Calculated properties

MS-B86bl gives MgNi2Al (P63/mmc) a density of states within about 0.2 eV of the Fermi level of 0.560 states/eV per atom.

r2SCAN predicts that Y2Pt3AuAl2 (P3m1, trigonal) has a density of states within about 0.2 eV of the Fermi level of 0.514 states/eV per atom.

OFR2 gives Zr4Ge2CN (P-3m1, trigonal) (on the lattice of Zr4Sn2CN) a density of states within about 0.2 eV of the Fermi level of 0.396 states/eV per atom.

HISS predicts that NbMo2Cu (P4/mmm, tetragonal) has a density of states within about 0.2 eV of the Fermi level of 0.552 states/eV per atom and a mean Fermi velocity of 6.191 10⁵ m/s.

r2SCAN+SOC gives LuTiN2 (R-3m) (on the lattice of YTiN2) a density of states within about 0.2 eV of the Fermi level of 0.368 states/eV per atom and a mean Fermi velocity of 5.223 10⁵ m/s.

optB88-vdW gives YPt5Al2 (I4/mmm, tetragonal) a density of states within about 0.2 eV of the Fermi level of 0.248 states/eV per atom.

PBEsol predicts that YCoBN (P4/nmm, tetragonal) has a density of states within about 0.2 eV of the Fermi level of 0.278 states/eV per atom, a shear modulus (Hill average) of 118.0 GPa, a Young's modulus (Hill average) of 298.3 GPa, an elastic constant C11 of 333.4 GPa, an elastic constant C12 of 156.1 GPa and an elastic constant C13 of 135.1 GPa.

r2SCAN predicts that LaY4Cu (P4/mmm, tetragonal) (on the lattice of LaY4Ag) has a density of states within about 0.2 eV of the Fermi level of 1.597 states/eV per atom, a Drude plasma energy (mean over directions) of 3.237 eV, a Drude plasma energy (in the basal plane) of 3.584 eV, a Drude plasma energy (along c) of 2.396 eV, a resistivity times mean free path, ρλ (mean over directions) of 13.87 10⁻¹⁶ Ω m² and a resistivity times mean free path, ρλ (in the basal plane) of 12.36 10⁻¹⁶ Ω m².

rMS-RPBEl gives NbS2 (R-3m) a density of states within about 0.2 eV of the Fermi level of 0.608 states/eV per atom and a mean Fermi velocity of 4.407 10⁵ m/s.

PBEsol predicts that PtTe2 (P-3m1) (+2.25% shear strain between [1-100] and [11-20]) has a density of states within about 0.2 eV of the Fermi level of 0.419 states/eV per atom, a mean Fermi velocity of 5.808 10⁵ m/s, an energy relative to the unstrained cell of 2.197 meV/atom and a shear stress of 1.252 GPa.

HSE06 predicts that Zr2WN3 (P-3m1, trigonal) has a density of states within about 0.2 eV of the Fermi level of 0.387 states/eV per atom.

HSE06 predicts that SrAgO2 (P4/mmm) has a density of states within about 0.2 eV of the Fermi level of 0.127 states/eV per atom, a shear modulus (Hill average) of 51.00 GPa, a Young's modulus (Hill average) of 131.2 GPa, an elastic constant C11 of 269.2 GPa, an elastic constant C12 of 113.5 GPa and an elastic constant C13 of 24.41 GPa.

PBEsol predicts that Ir2PdGa3 (P4/mmm, tetragonal) (+4.5% shear strain between [100] and [001]) has a density of states within about 0.2 eV of the Fermi level of 0.239 states/eV per atom, an energy relative to the unstrained cell of 4.471 meV/atom and a shear stress of 2.484 GPa.

mBEEF predicts that TiTa2Nb2 (C2/m) has a density of states within about 0.2 eV of the Fermi level of 1.462 states/eV per atom.

HSE12s+SOC gives SnPbGe2Te6 (P312, trigonal) (-0.5% biaxial strain in the (0001) plane) a density of states within about 0.2 eV of the Fermi level of 0.243 states/eV per atom.

vdW-DF-C09 predicts that Cu2Zn3 (R-3m) has a density of states within about 0.2 eV of the Fermi level of 0.209 states/eV per atom.

TM gives ordered In0.5Ga0.5As0.5Sb0.5 (P2_1/m, monoclinic) a density of states within about 0.2 eV of the Fermi level of 0.396 states/eV per atom.

HSE12s+SOC predicts that Co4PtAl5 (P4/mmm, tetragonal) (+2.25% shear strain between [110] and [001]) has a density of states within about 0.2 eV of the Fermi level of 0.131 states/eV per atom, an energy relative to the unstrained cell of 1.999 meV/atom and a shear stress of 2.872 GPa.

r2SCAN+SOC predicts that Y3GaN (Pm-3m) (+1.6% uniaxial strain along [001], other dimensions held) has a density of states within about 0.2 eV of the Fermi level of 0.376 states/eV per atom, an energy relative to the unstrained cell of 3.257 meV/atom and a uniaxial stress, positive in tension of 2.993 GPa.

optB88-vdW gives CaF2-type nickel disilicide (+3% uniaxial strain along [110]) a density of states within about 0.2 eV of the Fermi level of 0.313 states/eV per atom, a mean Fermi velocity of 6.896 10⁵ m/s, an energy relative to the unstrained cell of 3.993 meV/atom and a uniaxial stress, positive in tension of 3.191 GPa.

HSE06 predicts that ordered Ca0.2Sr0.8 (R-3m, rhombohedral) has a density of states within about 0.2 eV of the Fermi level of 1.261 states/eV per atom, an elastic constant C11 of 22.44 GPa, an elastic constant C12 of 9.47 GPa, an elastic constant C13 of 3.94 GPa, an elastic constant C33 of 27.02 GPa and an elastic constant C44 of 2.70 GPa.

HSE06 predicts that Mg2Ti2Zr (I4/mmm, tetragonal) has a density of states within about 0.2 eV of the Fermi level of 0.681 states/eV per atom.

r2SCAN+rVV10 gives ScRhPt2 (P4/mmm, tetragonal) a density of states within about 0.2 eV of the Fermi level of 0.779 states/eV per atom and a mean Fermi velocity of 4.564 10⁵ m/s.

BEEF-vdW predicts that Y2AlSi3 (Imm2, orthorhombic) has a density of states within about 0.2 eV of the Fermi level of 0.427 states/eV per atom.

LDA gives ScHfIr2 (I4/mmm, tetragonal) a density of states within about 0.2 eV of the Fermi level of 0.497 states/eV per atom and a mean Fermi velocity of 5.134 10⁵ m/s.

r2SCAN predicts that Ir2RhAl3 (Cmmm) (remark: doubtful: the average over energy may be far from the value at the Fermi level itself, and can even change the other way) has a density of states within about 0.2 eV of the Fermi level of 0.292 states/eV per atom.

PBEsol predicts that IrPdCuAl (F-43m) (+1% uniaxial strain along [110], other dimensions held) has a density of states within about 0.2 eV of the Fermi level of 0.381 states/eV per atom, a mean Fermi velocity of 5.363 10⁵ m/s, an energy relative to the unstrained cell of 1.429 meV/atom and a uniaxial stress, positive in tension of 3.401 GPa.

HISS predicts that Y2Sc2Sn2N (I4/mmm, tetragonal) has a density of states within about 0.2 eV of the Fermi level of 0.696 states/eV per atom.

vdW-DF-cx gives Zr3Se5Te (P3m1) a density of states within about 0.2 eV of the Fermi level of 0.178 states/eV per atom.

HSE06 predicts that MgSc2Ru (P4/mmm, tetragonal) (on the lattice of MgSc2Zr) has a density of states within about 0.2 eV of the Fermi level of 0.306 states/eV per atom and a mean Fermi velocity of 5.093 10⁵ m/s.

r2SCAN gives Ti2WPd3Ge3 (Amm2) a density of states within about 0.2 eV of the Fermi level of 0.680 states/eV per atom.

HSE06 predicts that Zr4O2SbS (P-6m2, hexagonal) (on the lattice of Zr4C2SbS) has a density of states within about 0.2 eV of the Fermi level of 0.501 states/eV per atom.